First-principles data

Compound  Space group  Theory  Remark  Result
hafnium vanadium carbide (Hf2V2C3)  C2/m  SevenNet-l3i5 (machine-learned potential)  -  lowest optical phonon at the zone centre (negative if imaginary) 123.2 cm⁻¹
Ti3Ni3GeSi2  P-62m  MACE-MPA-0 (machine-learned potential)  -  lowest optical phonon at the zone centre (negative if imaginary) 117.3 cm⁻¹
KNa2CrO4  I-42m  DFT (PBEsol)  -  lowest optical phonon at the zone centre (negative if imaginary) 108.9 cm⁻¹
calcium iridium cobalt silicide (CaIrCoSi2)  I-4m2  DFT (PBEsol)  -  lowest optical phonon at the zone centre (negative if imaginary) 176.7 cm⁻¹
ordered BeHg0.5Zn1.5S3  C2  DFT (PBEsol)  -  lowest optical phonon at the zone centre (negative if imaginary) 54.72 cm⁻¹
ordered Mg0.2Cd0.4Hg0.4Se  I-4m2  DFT (PBEsol)  -  lowest optical phonon at the zone centre (negative if imaginary) 20.89 cm⁻¹
Fe2Zr2CSi2  C2/m  PET-OMat-S (machine-learned potential)  -  lowest optical phonon at the zone centre (negative if imaginary) 192.4 cm⁻¹
Sr2CaZn9  C2/m  SevenNet-l3i5 (machine-learned potential)  -  lowest optical phonon at the zone centre (negative if imaginary) 43.42 cm⁻¹
Ti-In-Al compound Ti3In3Al2  P-62m  PET-OMat-S (machine-learned potential)  -  lowest optical phonon at the zone centre (negative if imaginary) 75.59 cm⁻¹
cesium calcium manganese chloride (CsCaMnCl6)  C2  PET-OMat-S (machine-learned potential)  -  lowest optical phonon at the zone centre (negative if imaginary) 34.53 cm⁻¹
MgRuO4  P2/c  DFT (PBEsol)  -  lowest optical phonon at the zone centre (negative if imaginary) 132.5 cm⁻¹
Co-Ni compound Co5Ni  P-62m  MEAM (force field)  -  lowest optical phonon at the zone centre (negative if imaginary) 158.5 cm⁻¹
rubidium potassium calcium hydride (RbKCaH4)  I4mm  DFT (PBEsol)  -  lowest optical phonon at the zone centre (negative if imaginary) 65.74 cm⁻¹; mean electronic relative permittivity 3.072; long-wavelength refractive index (mean over directions) 1.753; birefringence (extraordinary less ordinary index) -0.014
ordered Mg0.5Cd0.5S0.75Te0.25  P3m1  DFT (PBEsol)  -  lowest optical phonon at the zone centre (negative if imaginary) 29.47 cm⁻¹
Ti-Rh compound TiRh8  I4/mmm  DFT (PBEsol)  -  lowest optical phonon at the zone centre (negative if imaginary) 141.9 cm⁻¹
LiRuO3  P21/m  MACE-MPA-0 (machine-learned potential)  doubtful: it relaxed to a cell whose proportions differ from the given one's by over 8%  lowest optical phonon at the zone centre (negative if imaginary) 63.30 cm⁻¹
cadmium tin selenide (Cd3SnSe4)  I-42m  PET-OMat-S (machine-learned potential)  -  lowest optical phonon at the zone centre (negative if imaginary) 34.40 cm⁻¹
Sr-Ir-Au-In compound Sr2IrAuIn4  Amm2  PET-OMat-S (machine-learned potential)  -  lowest optical phonon at the zone centre (negative if imaginary) 58.80 cm⁻¹
Nb3MoRu2  Cmmm  PET-OMat-S (machine-learned potential)  -  lowest optical phonon at the zone centre (negative if imaginary) 116.2 cm⁻¹
strontium hafnium sulfide (Sr2HfS4)  Pbam  DFT (PBEsol)  -  lowest optical phonon at the zone centre (negative if imaginary) 20.91 cm⁻¹
Ba2Pt6AlP  R-3m  DFT (PBEsol)  -  lowest optical phonon at the zone centre (negative if imaginary) 47.34 cm⁻¹
Ba-Zn-Al compound BaZn2Al5  Immm  DFT (PBEsol)  -  lowest optical phonon at the zone centre (negative if imaginary) 78.81 cm⁻¹
ordered Sn0.2Ge0.8S0.4Te0.6  R3m  PET-OMAD-S (machine-learned potential)  -  lowest optical phonon at the zone centre (negative if imaginary) 36.89 cm⁻¹
sodium gold iodide (NaAuI3)  C2/m  PET-MAD-S 1.6+D3(BJ) (machine-learned potential)  -  lowest optical phonon at the zone centre (negative if imaginary) 21.94 cm⁻¹
Nb-Mo-Ru compound Nb3Mo2Ru  Cmmm  DFT (PBEsol)  -  lowest optical phonon at the zone centre (negative if imaginary) 123.9 cm⁻¹
CdZn2SSe2  I-4m2  PET-MAD-S 1.6+D3(BJ) (machine-learned potential)  -  lowest optical phonon at the zone centre (negative if imaginary) 45.94 cm⁻¹
Sr-Ca-Ir compound Sr2Ca6Ir  Fm-3m  DFT (PBEsol)  -  lowest optical phonon at the zone centre (negative if imaginary) 43.22 cm⁻¹
Sc-Ir-Ga compound Sc5Ir4Ga  P4/mmm  DFT (PBEsol)  -  lowest optical phonon at the zone centre (negative if imaginary) 56.08 cm⁻¹
V7Ru  I4/mmm  PET-OMat-S (machine-learned potential)  -  lowest optical phonon at the zone centre (negative if imaginary) 155.0 cm⁻¹
tantalum tin platinum selenide (TaSn2PtSe8)  Pm  rVV10  -  lowest optical phonon at the zone centre (negative if imaginary) -62.84 cm⁻¹
Hf2ZrSiC4  P3m1  PET-OMat-S (machine-learned potential)  -  lowest optical phonon at the zone centre (negative if imaginary) 58.59 cm⁻¹
Mg-Pt-In compound Mg5Pt6In  Immm  SevenNet-l3i5 (machine-learned potential)  -  lowest optical phonon at the zone centre (negative if imaginary) 71.35 cm⁻¹